r2SCAN gives MgPdAu6 [No. 139] a lowest zone-center optical phonon frequency (negative if imaginary) of 46.35 1/cm.
r2SCAN gives SrCu4P2 [No. 166] a lowest zone-center optical phonon frequency (negative if imaginary) of 67.66 1/cm.
LDA gives CaIn2Se4 [No. 97] a lowest zone-center optical phonon frequency (negative if imaginary) of 45.54 1/cm.
r2SCAN predicts that TaNi [No. 129] (+1.5% biaxial strain parallel to (001), zero out-of-plane strain) has a lowest zone-center optical phonon frequency (negative if imaginary) of 136.5 1/cm.
HSE06 predicts that B2Al4P5As [No. 156] (under biaxial strain of +1.5% in the (0001) plane) has a lowest zone-center optical phonon frequency (negative if imaginary) of 63.20 1/cm.
PBEsol gives GeSi6C7 [No. 119] a lowest zone-center optical phonon frequency (negative if imaginary) of 148.2 1/cm.
PBEsol predicts that GaAl3BAs5 [R3m] (+0.75% biaxial strain in the (0001) plane) has a lowest zone-center optical phonon frequency (negative if imaginary) of 46.43 1/cm.
HSE06 predicts that InAl4P3As2 [No. 44] has a lowest zone-center optical phonon frequency (negative if imaginary) of 70.70 1/cm.
PBEsol predicts that WO3 [Pbcn] (at 6 GPa) has a lowest zone-center optical phonon frequency (negative if imaginary) of -72.02 1/cm.
SevenNet-l3i5 (machine-learned potential) predicts that RuNi2Al3 [No. 164] has a lowest zone-center optical phonon frequency (negative if imaginary) of 130.5 1/cm.
LDA predicts that SrCa2SSe2 [No. 71] (under biaxial strain of -2.4% in the (001) plane) has a lowest zone-center optical phonon frequency (negative if imaginary) of 111.1 1/cm.
HSE06 gives Ba2Ga [No. 139] a lowest zone-center optical phonon frequency (negative if imaginary) of 58.82 1/cm.
HSE06+D3 predicts that InBrCl2 [No. 1] has a lowest zone-center optical phonon frequency (negative if imaginary) of 59.48 1/cm.
PBEsol predicts that YAgTe2 [P2/m] has a lowest zone-center optical phonon frequency (negative if imaginary) of 33.60 1/cm.
HSE06 gives K2YO6I [No. 225] a lowest zone-center optical phonon frequency (negative if imaginary) of 112.7 1/cm.
HSE03 predicts that Ti4GaSn [P-6m2] has a lowest zone-center optical phonon frequency (negative if imaginary) of 98.24 1/cm.
HSE06 predicts that MAX-phase Mo2GaC (under biaxial strain of +2% in the (0001) plane) has a lowest zone-center optical phonon frequency (negative if imaginary) of 85.20 1/cm.
HISS predicts that BaSr2In [No. 139] has a lowest zone-center optical phonon frequency (negative if imaginary) of 45.64 1/cm.
PBEsol gives BaInGa3 [No. 119] a lowest zone-center optical phonon frequency (negative if imaginary) of 51.24 1/cm.
PBEsol predicts that Ba3S2Te [No. 164] has a lowest zone-center optical phonon frequency (negative if imaginary) of 60.00 1/cm, an average ε_∞ of 5.602 and a directionally averaged long-wavelength refractive index of 2.367.
r2SCAN gives TiNi5 [No. 65] a lowest zone-center optical phonon frequency (negative if imaginary) of 184.9 1/cm.
r2SCAN predicts that GaAl3Sb3As [Pmm2] has a lowest zone-center optical phonon frequency (negative if imaginary) of 64.92 1/cm.
HISS gives Pd2AuIn4 [No. 12] (remark: doubtful: the k-mesh, or the interpolation on it, may be too coarse) a lowest zone-center optical phonon frequency (negative if imaginary) of 62.19 1/cm.
PBEsol predicts that Mg3N2 [R-3c] has a lowest zone-center optical phonon frequency (negative if imaginary) of 220.4 1/cm, an average κ_L at 300 K of 14.79 W m-1 K-1, a lattice thermal conductivity perpendicular to the c axis at 300 K of 14.36 W m-1 K-1, a lattice thermal conductivity parallel to c (300 K) of 15.66 W m-1 K-1 and an isotopically pure lattice thermal conductivity κ_pure at 300 K, averaged over x, y and z of 15.44 W m-1 K-1.
r2SCAN predicts that RbCaSbCl6 [No. 149] has a lowest zone-center optical phonon frequency (negative if imaginary) of 29.80 1/cm.
HSE06 gives Hf5Mg [No. 123] a lowest zone-center optical phonon frequency (negative if imaginary) of 56.42 1/cm.
PBEsol predicts that CsNaCdSnS4 [No. 82] has a lowest zone-center optical phonon frequency (negative if imaginary) of 50.38 1/cm, an average ε_∞ of 4.899 and a directionally averaged long-wavelength refractive index of 2.213.
r2SCAN gives W2InGaO8 [No. 44] (under 4.5 GPa) a lowest zone-center optical phonon frequency (negative if imaginary) of 86.87 1/cm.
Stillinger-Weber (force field) predicts that wurtzite cadmium sulfide [No. 186] (strained +0.75% in shear between [0001] and [1-100]) has a lowest zone-center optical phonon frequency (negative if imaginary) of 96.46 1/cm.
HSE06 gives NbCu2 [No. 139] (lattice parameters set to NbPt2 values) a lowest zone-center optical phonon frequency (negative if imaginary) of 139.3 1/cm.
HSE06 gives LaPdMgGa2 [No. 22] a lowest zone-center optical phonon frequency (negative if imaginary) of 83.63 1/cm.
PET-OMat-S (machine-learned potential) gives monoclinic NiP2 [C2/c] (+3% biaxial strain in the (010) plane) a lowest zone-center optical phonon frequency (negative if imaginary) of 119.8 1/cm.